First-principles data

| Crystal | Space group | System | Method | Remark | Result |
|---|---|---|---|---|---|
| WMoO6 | P21 | -1.5% uniaxial strain along [010] | PBE0@PBE | - | calculated electronic band gap 3.55 eV |
| LaAs | Fm-3m | on the lattice of LaP | PBEsol | without LO-TO splitting | ω$_{max}$(Γ) 149 cm⁻¹ |